HSE06 hybrid DFT run on Ga2PSb (space group Pmn21) finished: theoretical band gap = 0.60 eV
SCAN+rVV10 run on NiIr4 (space group R-3m), (10-11) face, film thickness 9.3 Å finished: theoretical band gap = 0.00 eV
HSE06 hybrid DFT run on HfAlC2 (space group P4/mmm) finished: theoretical band gap = 0.00 eV
HSE06 hybrid DFT run on Sc2FeC2 (space group C2/m) finished: theoretical band gap = 0.00 eV
HSE06 hybrid DFT run on Cu5RuTi6 (space group Cmm2), (010) face, film thickness 13.1 Å finished: theoretical band gap = 0.00 eV
HSE06 hybrid DFT run on NiMnN2 (space group I-42d), (110) face, film thickness 7.5 Å finished: theoretical band gap = 0.00 eV
HSE06 hybrid DFT run on In3BAs2Sb2 (space group Cm), (010) face, film thickness 10.5 Å finished: theoretical band gap = 1.20 eV
DFT-LDA run on AuPtTi, (001) slab, film thickness ~8 Å, plane indexed on the ordered lattice finished: theoretical band gap = 0.00 eV
TASK run on Ir4Sb4Se3S (space group R3) finished: theoretical band gap = 1.74 eV
DFT (PBEsol) run on Bi3InNi2 (space group P4_2/mcm) finished: theoretical band gap = 0.00 eV
r2SCAN meta-GGA run on Zn6CuZr2, (0001) slab, film thickness ~11 Å, plane indexed on the ordered lattice finished: theoretical band gap = 0.00 eV
HSE06 hybrid DFT run on Sn4Pt2Rh (space group R-3m), (10-11) face, film thickness 3.6 Å finished: theoretical band gap = 0.00 eV